Simulation summary

ZrSnS4 in C2/m was studied in BEEF-vdW, where its median energy of the optical transitions equals 4.194 eV. Mg2C in Fm-3m was studied in B3LYP, where its median energy of the optical transitions equals 5.812 eV.